crystal, space group, case, theory, surface energy [J/m²]
tetragonal Ta₂AlO₆ (100) surface, #136, thickness t = 4.6 Å, GGA-PBEsol, 1.29